DFT results

O vacancy in the near-interface region of crystalline monoclinic HfO2(001) on amorphous SiO2, 0.2 Å into the monoclinic HfO2 from interface 1, total charge +1, reaction: H in the O vacancy → the vacancy + H on a nearby anion by r²SCAN (remark: one path at one site in one model; a route with other bond changes is lower; only H's modes are counted; not checked against measurements) -> change in forward barrier height due to zero-point energy, for hydrogen -0.077 eV, ΔZPE of the forward barrier for D -0.054 eV, zero-point energy correction to the reverse barrier for hydrogen -0.141 eV, ZPE correction to the reverse activation energy (D) -0.100 eV, zero-point energy of the products minus that of the reactants, with hydrogen 0.064 eV, reaction-energy shift from zero-point motion for ²H 0.046 eV